Calculations on cubic spinel ZnAl2S4 with HSE06@PBE yield a calculated minimum vertical band gap of 3.439 eV.
Calculations on ordered Sn0.4Ge0.6S in C2/m with vdW-DF yield a calculated minimum vertical band gap of 0.326 eV.
Calculations on ordered In1.5Al0.5O3 in R3 with GW (G0W0@PBE) yield a calculated minimum vertical band gap of 2.924 eV.
In experiments on Mg0.4Zn0.6O (alloy, wurtzite, P63mc), the optical gap is 4.35 eV (film, 298 K, approximate, excitonic absorption edge, barrier layers, optical transmittance). With HSE06@PBE, we obtain for ordered Mg0.4Zn0.6O in Cm a calculated minimum vertical band gap of 3.478 eV.
Calculations on ordered Mg0.75Cd0.125Zn0.125O in P4/mmm (biaxially strained by +1.5% in the (001) plane, cell otherwise fixed) with HSE06@PBE yield a calculated minimum vertical band gap of 4.235 eV.
With DFT (PBE), we obtain for Mg4As2O9 in P-3c1 (-2.4% biaxial strain in the (0001) plane) a calculated minimum vertical band gap of 3.388 eV.
In the lab, unstrained AlP (F-43m) shows a smallest direct gap of 3.62 eV. Calculations on B3 AlP (under +2.25% shear between [110] and [001]) with PBE0 yield a calculated minimum vertical band gap of 4.971 eV.
With HSE06@PBE, we obtain for a sheet of Sn4S5Se3 (+2.4% biaxial strain in its plane) a calculated minimum vertical band gap of 1.881 eV.
Calculations on ordered Sc0.6Ga0.4N in Immm with DFT (PBE) yield a calculated minimum vertical band gap of 1.084 eV.
Calculations on ordered Hf0.25Zr0.75O2 in Amm2 (under biaxial strain of -1.5% in the (001) plane) with GLLB-SC yield a calculated minimum vertical band gap of 7.457 eV.
Calculations on ordered SrZr0.5Ti0.5O3 in P4/mmm (in the Ba2ZrTiO6 lattice) with HSE06 hybrid DFT yield a calculated minimum vertical band gap of 3.497 eV.
Experimentally, unstrained AlN (2H, P63mc) has a band gap of 6.2 eV (300 K). With DFT-LDA, we obtain for wurtzite AlN (under biaxial strain of -1% in the (0001) plane) a calculated minimum vertical band gap of 4.274 eV.